DFT (LDA) predicts that trigonal Mg₃Zn₃Se₅Te [#156] has a CBM effective mass of 0.12 m_0.